tetragonal Mg5PtZn4 in P4/mmm, #123 was studied in DFT-r2SCAN, where its interband ε2 (3 eV) equals 6.3 and its interband ε2 (5 eV) equals 2.2.
Within DFT-r2SCAN, SrIr2GaGe in P4/nmm is found to have an interband ε2 (0.5 eV) of 38, an interband ε2 (0.75 eV) of 52, an interband ε2 (1 eV) of 32, an interband ε2 (1.25 eV) of 23, an interband ε2 (1.5 eV) of 21 and an interband ε2 (2 eV) of 20.
Sc6As2P3S in C2/m was studied in DFT-r2SCAN, where its interband ε2 (0.5 eV) equals 1.1, its interband ε2 (0.75 eV) equals 1.9, its interband ε2 (1 eV) equals 3.9, its interband ε2 (1.25 eV) equals 7.7, its interband ε2 (1.5 eV) equals 9.3 and its interband ε2 (2 eV) equals 11.
orthorhombic CaGa7Ni5 in Imm2, #44 was studied in DFT-r2SCAN, where its interband ε2 (3 eV) equals 15 and its interband ε2 (5 eV) equals 10.
Within DFT-r2SCAN, tetragonal AgGa6La in P4/mmm, #123 is found to have an interband ε2 (3 eV) of 21 and an interband ε2 (5 eV) of 5.5.
monoclinic Ca2Pd2Pt in C2/c, #15 was studied in DFT-r2SCAN, where its interband ε2 (0.5 eV) equals 38, its interband ε2 (0.75 eV) equals 32, its interband ε2 (1 eV) equals 27, its interband ε2 (1.25 eV) equals 24, its interband ε2 (1.5 eV) equals 19 and its interband ε2 (2 eV) equals 14.
tetragonal Rh2YZn in P4/mmm, #123 was studied in DFT-r2SCAN, where its interband ε2 (3 eV) equals 16 and its interband ε2 (5 eV) equals 12.
tetragonal Fe2InTi3 in P4/mmm, #123 was studied in DFT-r2SCAN, where its interband ε2 (3 eV) equals 18 and its interband ε2 (5 eV) equals 11.
Within DFT-r2SCAN, orthorhombic dihafnium silicide in Pnma, #62 is found to have an interband ε2 (3 eV) of 17 and an interband ε2 (5 eV) of 10.
Within DFT-r2SCAN, orthorhombic Fe6HfTi5 in Cmmm, #65 is found to have an interband ε2 (0.5 eV) of 19, an interband ε2 (0.75 eV) of 20, an interband ε2 (1 eV) of 19, an interband ε2 (1.25 eV) of 18, an interband ε2 (1.5 eV) of 21 and an interband ε2 (2 eV) of 37.
tetragonal Sc4Zn in I4/mmm, #139 was studied in DFT-r2SCAN, where its interband ε2 (0.5 eV) equals 57, its interband ε2 (0.75 eV) equals 41, its interband ε2 (1 eV) equals 25, its interband ε2 (1.25 eV) equals 19, its interband ε2 (1.5 eV) equals 16 and its interband ε2 (2 eV) equals 13.
cubic C10Eu in Im-3, #204 was studied in DFT-r2SCAN, where its interband ε2 (0.5 eV) equals 3.2, its interband ε2 (0.75 eV) equals 5.2, its interband ε2 (1 eV) equals 11, its interband ε2 (1.25 eV) equals 16, its interband ε2 (1.5 eV) equals 20 and its interband ε2 (2 eV) equals 14.